Simulation summary

YOBr (yttrium oxide bromide) [P4/nmm] by optB88-vdW -> volume 20 Å³/atom